double perovskite Ba₂CdWO₆ by vdW-DF3-opt2 -> volume 14.7 Å³/atom